Task: estimate the r2SCAN result for F1 O4 Y3 (Cmc2_1).
Answer: STH binding energy 0.66 eV and single-particle level of the hole polaron measured from the VBM 1.91 eV